First-principles data

Calculations on the Zrᵢ defect in monoclinic zirconia (charge +2, atom: Zr with 7 O at 2.12 to 2.48 Å and 2 Zr at 2.56 to 2.82 Å, part of the defect) with DFT (r2SCAN) yield a ground-state q_Bader(Zr) of 1.97 e and a Bader charge difference Δq of Zr (defective minus pristine crystal) of -0.69 e. Calculations on lone zirconium atom on a free-standing one-layer 1H-MoS₂ membrane with one missing S atom in the top face (as adsorbed, bottom-side approach) with r²SCAN+rVV10 yield a Bader charge on the Zr atom of 1.40 e, a m_Hirshfeld(Zr) of 1.56 Bohr magnetons, a total magnetic moment of 4 Bohr magnetons, a shortest Zr–S distance d_min of 2.47 angstrom and a shortest Zr–Mo distance d_min of 3.11 angstrom. With r²SCAN on r²SCAN+rVV10 geometries, we obtain for a Zr atom (in C9H17N2O3Zr; bonded to 2 N and 5 C, and to O of the surface) of the adsorbed product of the step O-Zr(C5H5)(NMe2)2* + O3 → O-Zr(C5H5)(NMe2)(NMeCH2-OOOH)* (earlier: ZrCp(NMe2)3 binds at O-H and loses NMe2 as HNMe2) on (101) face of alpha-cristobalite SiO₂ carrying 4.9 hydroxyls per square nanometre as single silanols (coverage 0.61 × 10¹⁴ cm⁻²) (remark: the product may have lower forms) a ground-state partial charge on Zr from Bader analysis of 2.36 e, a Bader charge of Zr with the core hole (hole charge included) of 2.25 e and an extra electrons in the adsorbate's Bader volumes with the core hole relative to the ground state (overestimate of charge transfer) of 0.21. With r²SCAN (VASP), we obtain for Zr_Ge at the (111) CTB in germanium (Ge) (Fd3̄m, #227) (in the q = 0 charge state) a Bader charge of Zr at the site nearest the fault plane of 1.5 e, a minimum Zr–Ge separation for the site nearest the fault plane of 2.609 angstrom, an off-center displacement of Zr at the site closest to the fault plane of 0.04 angstrom, a Bader charge of Zr far from the fault of 1.4 e, a minimum Zr–Ge distance far from the fault plane of 2.574 angstrom and a Zr off-site displacement (far from the fault plane) of 0.94 angstrom. With r²SCAN on r²SCAN+rVV10 geometries, we obtain for a Zr atom (bonded to 3 N and 5 C) of intact adsorbed ZrCp(NMe2)3 on bare Ru(0001) (coverage 0.99 per nm²) a ground-state partial charge on Zr from Bader analysis of 2.11 e, a Bader charge of Zr with the core hole (hole charge included) of 1.78 e and an extra electrons in the adsorbate's Bader volumes with the core hole relative to the ground state (overestimate of charge transfer) of 1.06. Calculations on Zr_Au at the unstable stacking fault along the 1/6[112̄] slip path on (111) in gold (Au) (Fm3̄m, #225) with DFT (r2SCAN) yield a Bader charge of Zr at the site nearest the fault plane of 1.92 e, a nearest-neighbor distance of Zr on the site nearest the fault plane of 2.855 angstrom, a Bader charge of Zr far from the fault of 1.91 e, a shortest interatomic distance to Zr at a site far from the fault of 2.903 angstrom and a V_rel (far from the fault) of 3.6 Å^3. With DFT (r2SCAN), we obtain for F_{O}–N_{O} in HZO (HfZrO₄) (Pc, #7) (polar orthorhombic phase, Hf and Zr in alternate (001) planes, charge -2, on the O site with 2 Zr at 2.04 to 2.16 Å and 1 Hf at 2.13 Å and the O site with 2 Hf at 2.12 to 2.24 Å and 2 Zr at 2.15 to 2.26 Å, atom: Zr with 5 O at 2.11 to 2.29 Å, 1 N at 2.13 Å and 1 F at 2.23 Å, 2.1 Å from the defect) a ground-state q_Bader(Zr) of 2.48 e and a Bader charge difference Δq of Zr (defective minus pristine crystal) of -0.19 e. With r²SCAN+rVV10, we obtain for single Zr atom on freestanding 1H-WS₂ monolayer with an S divacancy formed by removing the top and bottom S atoms of one column (at its adsorption site) a Bader charge on the Zr atom of 1.30 e, a m_Hirshfeld(Zr) of 0.00 Bohr magnetons, a total magnetic moment of 0 Bohr magnetons and a shortest Zr–W distance d_min of 2.70 angstrom. Calculations on the V_{O} defect in zirconium silicate (ZrSiO₄) (I4₁/amd, #141) (charge 0, atom: Zr with 7 O at 2.11 to 2.28 Å, 2.3 Å from the defect) with DFT (r2SCAN) (remark: the vacancy's electrons may be shared out unevenly) yield a ground-state q_Bader(Zr) of 2.66 e and a Bader charge difference Δq of Zr (defective minus pristine crystal) of -0.09 e. With r²SCAN on r²SCAN+rVV10 geometries, we obtain for a Zr atom (in Cl3Zr; bonded to 3 Cl, and to 3 O of the surface) of the adsorbed product of the step O-H* + ZrCl4 → O-ZrCl3* + HCl on surface-hydroxylated m-HfO₂(1̄11) (2.3 OH_t and 2.3 OH_br per nm²) (coverage 0.76 × 10¹⁴ cm⁻²) (remark: the product may have lower forms) a ground-state partial charge on Zr from Bader analysis of 2.52 e, a Bader charge of Zr with the core hole (hole charge included) of 2.49 e and an extra electrons in the adsorbate's Bader volumes with the core hole relative to the ground state (overestimate of charge transfer) of 0.53. Calculations on a Zr atom (bonded to 4 Cl, and to 5 Cu of the surface) of intact adsorbed ZrCl4 on uncovered (111) face of copper (coverage 1.14 × 10¹⁴ cm⁻²) with r²SCAN on r²SCAN+rVV10 geometries yield a ground-state partial charge on Zr from Bader analysis of 2.06 e, a Bader charge of Zr with the core hole (hole charge included) of 1.69 e and an extra electrons in the adsorbate's Bader volumes with the core hole relative to the ground state (overestimate of charge transfer) of 1.19. With DFT (r2SCAN), we obtain for a Zr atom (bonded to 7 O at 2.08 to 2.25 Å and 1 H at 2.38 Å; bonded to the added H; 2.7 Å into the orthorhombic Hf0.5Zr0.5O2 from the electrode's outer plane that the polarization points towards) at interstitial H (0.4 Å outside the electrode's outer plane that the polarization points towards) in a stack of orthorhombic Hf0.5Zr0.5O2 between W(001) electrodes with 6.0 more O per nm² (remark: one small model of the interface; the stack has a lower, rebuilt form) a Bader partial charge q of zirconium (ground state) of 2.65 e and an electron accumulation on the atom upon its core ionization, counted over bands within approx. 1 eV of the Fermi level of 0.69.